DFT results

DFT-HSE06 predicts that MgZn3In4As4Se4 [R3m] has an energy of mixing ΔE_mix (reference states: ZnInAsSe and MgInAsSe, both in space group R3m) of 2.256 meV/atom.